Calculated properties

r2SCAN (on a learned potential's structures, which DFT didn't relax again where its forces were small, with any size correction from that potential's own relaxations) gives cubic Li₄ScF₇ (lithium scandium fluoride) (space group F4̄3m) (ion: Li, by: vacancy, directions: 1) a migration barrier for Li by vacancies along the easiest path of 0.64 eV.